Formula; Symmetry; System; Functional; Remark; Result; measured
Ca2VN3; C2/c; -; HSE06 hybrid DFT; -; theoretical minimum direct band gap 2.877 eV; -
Bi1 Na3 Se3; P2_13, No. 198; -; DFT-LDA; -; volume per atom 23.8 Å3/atom; -
S1 Se1 Sn1; -; atomically thin sheet, ε_yy = +2.25%, other strain components zero, y in-plane and ⊥ shortest lattice vector; rev-vdW-DF2; -; "m_h* (harmonic average over directions) 0.385 mₑ; strain energy 3.994 meV atom⁻¹; uniaxial stress (tension positive) 1.334 N/m"; -
C4 Nb3 Ti3; P3m1, No. 156; -; GGA-PBE; -; electronic DOS in a window of about ±0.2 eV centered on the Fermi energy 0.612 states/eV per atom; -
S1 Se2; C2, No. 5; -2% (001) biaxial strain; PBE+D3(BJ); -; "d_max from Se to its first coordination shell 2.445 angstrom; ε_⊥ (normal to the (001) plane) 0.983 %"; -
SnBr4; P21/c; at 2 GPa; HSE06@PBE; -; theoretical VBM–CBM gap 3.40 eV; -
CdGePSb; R3m; on the lattice of CdGePAs; rev-vdW-DF2; doubtful; electronic DOS in a window of about ±0.2 eV centered on the Fermi energy 0.517 states/eV per atom; -
BSb3As4; Amm2; on the lattice of BAl3As4; PBEsol+D3; -; theoretical VBM–CBM gap 0.00 eV; -
Pb3 Sn1 Te4; Pm-3m, No. 221; -; DFT-LDA; -; bulk modulus 49 GPa; -
sphalerite ZnSe; -; -1% (111) biaxial strain; GGA-PBE; -; "lattice parameter a 5.711 angstrom; density ρ 5.150 g cm⁻³; ⟨d_NN⟩ 2.470 angstrom; shortest Se–neighbor distance in the first coordination shell 2.470 angstrom; d_max from Se to its first coordination shell 2.481 angstrom; ε_⊥ (normal to the (111) plane) 0.619 %"; "unstrained ZnSe (F-43m): density = 5.266 g/cm³; unstrained ZnSe (cubic, F-43m): a = 5.667 Å"
MgAl; R-3m; -; GGA-PBEsol; -; volume per atom 19.1 Å3/atom; -
Al1 Bi2 O6 Sc1; R-3, No. 148; -; MACE-MPA-0 (machine-learned potential); without LO-TO splitting; highest phonon wavenumber at q = 0 (without LO–TO splitting) 642 cm-1; -